Simulation summary

DFT (r2SCAN) gives VMo2O6 (space group P42/mnm, no. 136) an attenuation length at a wavelength of 30.4 nm from time-dependent DFT of 10.5 nm, an attenuation length at a wavelength of 58.4 nm from time-dependent DFT of 7.2 nm, a reflectivity at 30.4 nm (TDDFT) of 1.35 % and a reflectivity at 58.4 nm (TDDFT) of 9.48 %.
DFT (r2SCAN) predicts that EuAl2S4 (space group Fddd, no. 70) has an atomic volume of 22.9 A^3/atom.
HSE06 with spin-orbit coupling gives Ca3InSbO7 (space group I4mm, no. 107) a conduction-band-edge spin splitting calculated with HSE06 of 0.000 meV, a HSE06+SOC band gap of 2.44 eV, a HSE06 spin-splitting energy ΔE at the VBM of 0.000 meV, a Rashba parameter at the valence band maximum (HSE06) of 0.03 eV Å, a HSE06 conduction-band-edge Rashba constant of 0.0358 eV Å and an offset of the smallest direct gap above the band gap from the HSE06 hybrid functional with spin-orbit interaction of 1.53 eV.
hybrid DFT (HSE06) predicts that NaLi2ErI6 (space group C2, no. 5) (remark: 4f levels left out) has a calculated minimum direct band gap of 4.37 eV and a calculated band gap with SOC of 3.90 eV.
r²SCAN+rVV10 predicts that the (11-23) surface of NdBiAl2O6 (space group R3) has a specific surface energy of 1.62 J m-2.
DFT (r2SCAN) predicts that Y2Ni4AlSi3 (space group P-4m2, no. 115) has a formation energy per atom of -0.83 eV/atom.
HSE06+D3 predicts that ordered Sb2Te1.5S1.5 (space group Pmc21, no. 26) has a formation energy per atom of -0.17 eV/atom.
DFT (r2SCAN) gives BaCaTi2O6 (space group Pmm2, no. 25) a theoretical density of 4.95 g/cm3, an energy above the convex hull of competing phases of 30 meV per atom and an atomization energy per atom of 6.45 eV/atom.